Calculations on an antimony dopant on a chromium site (Sb<sub>Cr</sub>) (site 2 of 2) in AuCr<sub>4</sub>GeC<sub>2</sub> (P-6m2, No. 187) (on 1 of 16 sublattice sites) with DFT-r2SCAN (remark: doubtful) yield a spin polarization around the Fermi energy of 14.72 % and a maximum spin magnetic moment on a single atom of 2.679 μB.
Calculations on Ti4Al7Ge (C2) (middle pair) with PET-OMAD-S (machine-learned potential) yield a pair interaction energy E<sub>int</sub> (negative values indicate attraction) of 0.072 eV.